DFT results

DFT-HSE06 gives Si-site Bi in TaSi2 (#153) (1/18 substitution) (remark: doubtful: it includes the strain energy of another functional's geometry) a substitution energy E_sub of 3.30 eV.

MACE-MPA-0+D3(BJ) (machine-learned potential) gives S-site As (6-fold site) in Bi2AgS3F (#11) (1/12 substitution) a substitution energy E_sub of 1.24 eV.

WC predicts that vanadium-site Sn in VAlO4 (#12) (1/6 substitution) (remark: doubtful: it includes the strain energy of another functional's geometry) has a substitution energy E_sub of 6.10 eV.

DFT-HSE06 gives Zr-site Na (15-fold site) in AlZr3C (#63) (1/18 substitution) a substitution energy E_sub of 3.47 eV.

r2SCAN+rVV10 gives Cl-site Br (site 1 of 2) in MnPbNa2Cl6 (#146) (1/24 substitution) (remark: doubtful: it includes the strain energy of another functional's geometry) a substitution energy E_sub of 0.36 eV.

DFT-PBEsol gives S-site As (site 1 of 3) in AlCrLa3S7 (#173) (1/14 substitution) a substitution energy E_sub of 2.29 eV.

N12 predicts that Nb-site Ce (site 2 of 2) in triclinic NbBiO4 (1/4 substitution) (remark: doubtful: it includes the strain energy of another functional's geometry) has a substitution energy E_sub of 0.93 eV.

DFT-PBEsol gives O-site N (site 1 of 3) in Y3O4Cl (#63) (1/16 substitution) a substitution energy E_sub of 5.79 eV.

DFT-PBEsol gives Ag substituting for Zn (6-fold site) in Hf3Zn3N (Fd-3m) (1 in 12) a substitution energy E_sub of 0.30 eV.

DFT-r2SCAN predicts that Si-site vanadium (site 1 of 2) in β-B3Si (1/8 substitution) has a substitution energy E_sub of 2.34 eV.

DFT-PBEsol gives Ir-site Ni in Pt3Ir (#221) (1/8 substitution) a substitution energy E_sub of -0.46 eV.

r2SCAN+SOC gives B-site C in PtRh2MgB (#123) (1/8 substitution) (remark: doubtful: it includes the strain energy of another functional's geometry) a substitution energy E_sub of 1.03 eV.